DFT results

Crystal  Symmetry  Theory  Average volume per atom [Å³/atom]
Li4CuNI2  Immm, orthorhombic  MS0  19.6